First-principles data

- Si(111) slab whose topmost Si atoms each carry one H, reaction Si-H* + MgCp2 → Si-Mg(C5H5)* + CpH (ligand exchange on a hydrogen-ended surface), 1.15 nm² cell: r²SCAN+rVV10 (remark: its k-points omit Γ, so the gap may be too wide) highest occupied level of the slab (before the step, relative to vacuum) -5.05 eV, lowest unoccupied level of the slab (before the step, relative to vacuum) -3.62 eV, highest occupied level of the slab (after the step, with any gaseous product gone, relative to vacuum) -4.73 eV
- OH-terminated SiO2(101) (α-cristobalite, single silanols, 4.9 OH nm⁻²), etch step (*O)2SiF2 + FNO(g) → (*O)SiF3 + *ONO (FNO breaking the Si-O back bond; once the site has reacted with 1 HF), 1.63 nm² cell: r²SCAN+rVV10 highest occupied level of the slab (before the step, relative to vacuum) -8.20 eV, lowest unoccupied level of the slab (before the step, relative to vacuum) -1.59 eV, change in the cell's outward dipole (with the products adsorbed, from the surface before the step) 0.32 e Å